Simulation summary

When a substitutional C impurity at the N site (next to 3 Nb and 3 V) in Hf2NbVN4 [P3m1] (1 of 16 replaced) is calculated with r²SCAN-L, the electronic DOS in a window of about ±0.4 eV centered on the Fermi energy is 0.366 states/eV per atom.
We ran r2SCAN meta-GGA on a substitutional Nb impurity at the Ca site in sodalite-type tetracalcium trialuminate (1 of 8 replaced) and found that its cell length a is 8.762 angstrom, its doped-site bond distance d_avg, averaged over the 4 nearest neighbours is 2.207 angstrom and its ΔV_atom/V_atom is -1.123 %.
We ran vdW-DF2 on K4OBr2 [I4/mmm] (remark: doubtful: it includes the strain energy of another functional's geometry) and found that its formation energy per atom is -1.78 eV/atom.
We ran SevenNet-0 (machine-learned potential) on a neutral vacant Rb site in RbHS (rubidium hydrosulfide) [R3m] (36-atom cell, chemical potentials of the pure elements) and found that its formation enthalpy is 2.21 eV.
We ran r2SCAN meta-GGA on YZn4In [Cmmm] and found that its cell length a is 5.180 angstrom, its b lattice parameter is 9.978 angstrom, its c lattice constant is 4.240 angstrom, its crystal density is 7.051 g/cm³, its average nearest-neighbor distance ⟨dNN⟩ is 2.680 angstrom and its average nearest-neighbor distance around In (CN = 8) is 2.835 angstrom.
When In3GaAlAs3Sb2 [Cm] is calculated with MACE-MPA-0+D3(BJ) (machine-learned potential), the polycrystalline longitudinal sound velocity is 3.886 km s⁻¹, the aggregate shear-wave velocity VS is 1.939 km s⁻¹ and the ΘD (elastic) is 212.3 K.
We ran r²SCAN+D3(BJ) on V substituting for Zn in ilmenite-type ZnSnO3 [R-3] (12.5% V) and found that its total spin moment per cell is 2.926 Bohr magnetons and its highest spin moment of any atom is 2.241 Bohr magnetons.
When the (110) surface of IrPtSi [F-43m] (6.0 Å film) is calculated with DFT (PBEsol), the work function φ is 5.31 eV.
We ran HSE06+D3 on Sr2TeI2 [C2/m] and found that its cell length a is 4.754 angstrom, its c lattice constant is 32.91 angstrom, its crystal density is 4.305 g/cm³, its average nearest-neighbor distance ⟨dNN⟩ is 3.292 angstrom and its average nearest-neighbor distance around Te (CN = 6) is 3.352 angstrom.
We ran HSE06 hybrid DFT on CsRbAgAuSSe [P1] (remark: doubtful: the cells may differ in a second way, such as a distortion that only some of them made, so their differences needn't come from the stated change) and found that its me* is 0.54 mₑ.
We ran r²SCAN+rVV10 on W3OsS4 [P-1] (remark: doubtful: it includes the strain energy of another functional's geometry) and found that its formation energy per atom is -0.28 eV/atom.
We ran r2SCAN meta-GGA on a neutral vacant Co site (site 2 of 2) in Co3C2Se2O10 [C2/m] (34-atom simulation cell) and found that its mean outward displacement of first-shell atoms from the defect site is 0.154 angstrom and its maximum host-atom displacement is 0.457 angstrom.